| formula | symmetry | functional | result |
|---|---|---|---|
| Sn4SiAs6 | Cc | r2SCAN+rVV10 | calculated E_gap with SO coupling 0.00 eV |
| TiCuZn | P4/nmm | r2SCAN | ħω_p (intraband, unscreened) 5.04 eV; minimum unscreened plasma energy over polarizations 4.13 eV; lowest volume plasmon energy Ep 14.53 eV; −Re(ε)/Im(ε) at a wavelength of 633 nm 0.21; absorptance averaged over the solar spectrum in the opaque limit 36 %; daylight transmittance of a 10 nm film 15 % |
| La4ZnSe2S | P2/m, No. 10 | r2SCAN+rVV10 | plasma frequency 2.34 eV; rms Fermi velocity ⟨v_F²⟩^(1/2) 3.53 ×10⁵ m/s; λ × ρ0 33.7 ×10⁻¹⁶ Ω m²; ħω_p,min 1.97 eV; highest plasma frequency ωp in any direction 2.88 eV; product of resistivity and electron mean free path along the most favourable axis 23.8 ×10⁻¹⁶ Ω m² |
| Y6ZnSe4 | Cmcm, No. 63 | r2SCAN+rVV10 | N(EF) 0.66 per eV per atom |